Calculated properties

| crystal | symmetry | method | result |
|---|---|---|---|
| RbBi2 | Fd-3m | r2SCAN+rVV10 | mean Bader basin volume (Rb) 28.8 Å³; mean Bader basin volume (Bi) 40.1 Å³ |
| orthorhombic TcCl$_{2}$F$_{2}$ | Immm, no. 71 | r2SCAN+rVV10 | mean Bader basin volume (Tc) 11.3 Å³; mean Bader basin volume (Cl) 23.1 Å³; mean Bader basin volume (F) 14.5 Å³ |
| monoclinic ordered AgInSe$_{1.5}$S$_{0.5}$ | C2, no. 5 | r2SCAN+rVV10 | mean Bader basin volume (Ag) 23.0 Å³; mean Bader basin volume (In) 20.5 Å³; mean Bader basin volume (Se) 32.2 Å³; mean Bader basin volume (S) 27.7 Å³ |
| Sr8Cu4Mn6O15S4 | C2/m | r2SCAN | mean Bader basin volume (Sr) 16.1 Å³; mean Bader basin volume (Cu) 12.5 Å³; mean Bader basin volume (Mn) 8.8 Å³; mean Bader basin volume (O) 12.8 Å³; mean Bader basin volume (S) 23.0 Å³ |
| MnCrS4 | C2/m | r2SCAN+rVV10 | mean Bader basin volume (Mn) 8.9 Å³; mean Bader basin volume (Cr) 9.1 Å³; mean Bader basin volume (S) 21.7 Å³ |
| orthorhombic Rh$_{5}$Ga$_{2}$As | Pbam, no. 55 | r2SCAN | mean Bader basin volume (Rh) 15.4 Å³; mean Bader basin volume (Ga) 10.9 Å³; mean Bader basin volume (As) 12.8 Å³ |
| cubic Sc$_{12}$Pd$_{6}$Bi | Im$\bar{3}$, no. 204 | r2SCAN | mean Bader basin volume (Sc) 15.3 Å³; mean Bader basin volume (Pd) 29.8 Å³; mean Bader basin volume (Bi) 42.9 Å³ |
| orthorhombic TiNb$_{2}$Ir | Ama2, no. 40 | r2SCAN | mean Bader basin volume (Ti) 10.4 Å³; mean Bader basin volume (Nb) 15.4 Å³; mean Bader basin volume (Ir) 24.8 Å³ |
| PdIr2O6 | P321 | r2SCAN | mean Bader basin volume (Pd) 10.8 Å³; mean Bader basin volume (Ir) 11.9 Å³; mean Bader basin volume (O) 9.9 Å³ |
| Heusler compound Ru$_{2}$CrSi | - | r2SCAN | mean Bader basin volume (Ru) 15.5 Å³; mean Bader basin volume (Cr) 8.9 Å³; mean Bader basin volume (Si) 10.8 Å³ |
| monoclinic ordered Na$_{1.5}$Li$_{0.5}$BiO$_{3}$ | C2/m, no. 12 | r2SCAN | mean Bader basin volume (Na) 8.3 Å³; mean Bader basin volume (Li) 3.6 Å³; mean Bader basin volume (Bi) 15.4 Å³; mean Bader basin volume (O) 16.6 Å³ |
| tetragonal Mg$_{6}$Ir$_{2}$Zn | P4$_{2}$/mnm, no. 136 | r2SCAN | mean Bader basin volume (Mg) 6.4 Å³; mean Bader basin volume (Ir) 46.3 Å³; mean Bader basin volume (Zn) 20.3 Å³ |
| orthorhombic Sr$_{2}$Pd$_{2}$ZnAl | Ibam, no. 72 | r2SCAN | mean Bader basin volume (Sr) 22.3 Å³; mean Bader basin volume (Pd) 36.4 Å³; mean Bader basin volume (Zn) 16.7 Å³; mean Bader basin volume (Al) 10.2 Å³ |
| orthorhombic Ca$_{4}$Sb$_{3}$ | Pbam, no. 55 | r2SCAN+rVV10 | mean Bader basin volume (Ca) 15.6 Å³; mean Bader basin volume (Sb) 50.1 Å³ |
| triclinic Rb$_{2}$Hg$_{2}$IrO$_{6}$ | P$\bar{1}$, no. 2 | r2SCAN | mean Bader basin volume (Rb) 24.9 Å³; mean Bader basin volume (Hg) 21.7 Å³; mean Bader basin volume (Ir) 10.9 Å³; mean Bader basin volume (O) 14.4 Å³ |
| orthorhombic CsLiO | Cmce, no. 64 | r2SCAN+rVV10 | mean Bader basin volume (Cs) 34.3 Å³; mean Bader basin volume (Li) 3.2 Å³; mean Bader basin volume (O) 20.5 Å³ |
| NiAl2TeO6 | C2/c | r2SCAN+U | mean Bader basin volume (Ni) 9.1 Å³; mean Bader basin volume (Al) 3.6 Å³; mean Bader basin volume (Te) 14.3 Å³; mean Bader basin volume (O) 13.9 Å³ |
| orthorhombic SnSeS | Pmn2$_{1}$, no. 31 | r2SCAN+rVV10 | mean Bader basin volume (Sn) 15.5 Å³; mean Bader basin volume (Se) 30.5 Å³; mean Bader basin volume (S) 28.6 Å³ |
| hexagonal Ho$_{5}$Pt$_{3}$ | P6$_{3}$/mcm, no. 193 | r2SCAN | mean Bader basin volume (Ho) 18.1 Å³; mean Bader basin volume (Pt) 30.9 Å³ |
| trigonal W$_{2}$Al | P$\bar{3}$m1, no. 164 | r2SCAN | mean Bader basin volume (W) 19.3 Å³; mean Bader basin volume (Al) 8.0 Å³ |
| cubic Sc$_{2}$Ni | Fd$\bar{3}$m, no. 227 | r2SCAN | mean Bader basin volume (Sc) 13.5 Å³; mean Bader basin volume (Ni) 24.9 Å³ |
| tetragonal Ca$_{2}$Ag$_{3}$Ga$_{4}$Sn | P$\bar{4}$m2, no. 115 | r2SCAN | mean Bader basin volume (Ca) 15.1 Å³; mean Bader basin volume (Ag) 24.2 Å³; mean Bader basin volume (Ga) 20.8 Å³; mean Bader basin volume (Sn) 25.7 Å³ |
| orthorhombic MnIn$_{2}$IO$_{8}$ | Cmmm, no. 65 | r2SCAN | mean Bader basin volume (Mn) 8.7 Å³; mean Bader basin volume (In) 11.4 Å³; mean Bader basin volume (I) 8.5 Å³; mean Bader basin volume (O) 13.0 Å³ |
| V6W5Cr | Immm | r2SCAN | mean Bader basin volume (V) 10.4 Å³; mean Bader basin volume (W) 19.0 Å³; mean Bader basin volume (Cr) 13.2 Å³ |
| tetragonal Hf$_{2}$Pd$_{9}$Te | P4/mmm, no. 123 | r2SCAN | mean Bader basin volume (Hf) 12.3 Å³; mean Bader basin volume (Pd) 16.6 Å³; mean Bader basin volume (Te) 20.5 Å³ |
| rhombohedral Pt$_{2}$Te$_{3}$ | R$\bar{3}$c, no. 167 | r2SCAN+rVV10 | mean Bader basin volume (Pt) 21.6 Å³; mean Bader basin volume (Te) 26.8 Å³ |
| triclinic Li$_{2}$PdP$_{4}$O$_{12}$ | P$\bar{1}$, no. 2 | r2SCAN | mean Bader basin volume (Li) 3.2 Å³; mean Bader basin volume (Pd) 19.5 Å³; mean Bader basin volume (P) 2.8 Å³; mean Bader basin volume (O) 15.9 Å³ |
| orthorhombic YMg$_{5}$In$_{6}$ | Immm, no. 71 | r2SCAN | mean Bader basin volume (Y) 18.0 Å³; mean Bader basin volume (Mg) 8.4 Å³; mean Bader basin volume (In) 36.5 Å³ |
| ScFe2C2 | Fddd | r2SCAN | mean Bader basin volume (Sc) 10.2 Å³; mean Bader basin volume (Fe) 9.7 Å³; mean Bader basin volume (C) 10.9 Å³ |
| monoclinic Sr$_{4}$Pd$_{2}$Ag | Cm, no. 8 | r2SCAN | mean Bader basin volume (Sr) 25.4 Å³; mean Bader basin volume (Pd) 41.2 Å³; mean Bader basin volume (Ag) 44.1 Å³ |
| tetragonal Hf$_{4}$PtGe | P4/mcc, no. 124 | r2SCAN | mean Bader basin volume (Hf) 18.0 Å³; mean Bader basin volume (Pt) 23.5 Å³; mean Bader basin volume (Ge) 21.9 Å³ |
| La4P2SeBr | P2/m | r2SCAN+rVV10 | mean Bader basin volume (La) 23.6 Å³; mean Bader basin volume (P) 31.6 Å³; mean Bader basin volume (Se) 34.8 Å³; mean Bader basin volume (Br) 32.4 Å³ |